r²SCAN gives SrIrFeGe2 (F222) a total magnetic moment per atom of 0.52 μB/atom.
optB88-vdW gives NaLi2MoF6 (R-3) (+3% uniaxial strain along [0001], other dimensions held) a total magnetic moment per atom of 0.30 μB/atom.
GGA-PBEsol gives MnFeIn2 (P4/mmm) a total magnetic moment per atom of 1.35 μB/atom.
r2SCAN+rVV10 predicts that MnCoNi4 (Pmmm) has a total magnetic moment per atom of 1.36 μB/atom.
HSEsol gives TaFePtPd (I-4m2) (+1% biaxial strain in the (001) plane) a total magnetic moment per atom of 0.54 μB/atom.
LDA gives TaZrMn4 (F-43m) (on the lattice of HfZrMn4) a total magnetic moment per atom of 0.40 μB/atom.
PBEsol+SOC gives Mn3Si (Pm-3n) (on the lattice of Mo3Si) a total magnetic moment per atom of 1.88 μB/atom.
LDA gives FeC2N2S2 (C2/m) (-0.75% uniaxial strain along [100]) (remark: not the ground state) a total magnetic moment per atom of 0.57 μB/atom.
r²SCAN predicts that Ti3MnFe2 (P4/mmm) has a total magnetic moment per atom of 0.10 μB/atom.
HSE predicts that EuOH (R-3m) has a total magnetic moment per atom of 2.00 μB/atom.
r²SCAN gives Ba2LaRuO6 (R-3) (-1% uniaxial strain along [11-20]) (remark: not the ground state) a total magnetic moment per atom of 0.30 μB/atom.
BEEF-vdW predicts that Ti3Co4Zn (R-3m) has a total magnetic moment per atom of 0.25 μB/atom.
GGA-PBEsol gives Sr2MnO2Cl2 (I4/mmm) a total magnetic moment per atom of 0.60 μB/atom.
BEEF-vdW gives FeCuN (P4/nmm) a total magnetic moment per atom of 0.72 μB/atom.
GGA-PBEsol predicts that MoCo5RhGa (Pmmm) has a total magnetic moment per atom of 0.05 μB/atom.
r²SCAN predicts that Sr2CuI6 (C2/m) has a total magnetic moment per atom of 0.10 μB/atom.